With HSE, we obtain for a Be substitutional on Si (Be_{Si}) in 4H-SiC (at the 2b Wyckoff position with 4 C nearest neighbours, average distance 1.89 Å) a displacement of the Be atom from the lattice site (charge 0) of 0.19 Å.

Calculations on a C dangling bond with three Si neighbors and an added F atom near the 4H-SiC(11-20)/SiO2 interface (0.9 Å from interface 2, 4H-SiC side) with HISS (remark: one site in one model; a lower structure may be missing; the passivant doesn't stay bonded at the defect; the defect moves or rebonds away from this site; its depth differs with its charge; the same calculation in HSE06 missed its lab check) yield a transition level above valence band of 4H-SiC (0/-1) of 2.17 eV.

With r²SCAN, we obtain for an extra Ir atom in amorphous In2O3 (charge -1, mean over cells' lowest sites) (remark: this method missed its lab check; a learned potential made the glass) a distance from Ir to its nearest atom of 2.00 Å.

With ωB97M-V/SMD//B3LYP-D4, we obtain for the aqueous oxidation of the Si-C bond of Si(OH)F2-CH2SiH3 (a cluster model of SiC or SiCO) by HO2⁻ (3 further explicit waters, etchant at 1 mol/L, multistep oxidation) (remark: this method missed its lab check) a Gibbs energy of the reactant complex relative to the separated reactants (25 °C) of -23.9 kJ/mol, a Gibbs energy of the first transition state relative to the separated reactants (Si-O forms, 25 °C) of 11.7 kJ/mol, a Gibbs energy of the intermediate relative to the separated reactants (adduct, 25 °C) of -20.5 kJ/mol and a Gibbs energy of the product complex relative to the separated reactants (25 °C) of -347.7 kJ/mol.